First-principles data

## ZrTi2Mo (P4/mmm)
vdW-DF3-opt1 results
calculated bandgap: 0.00 eV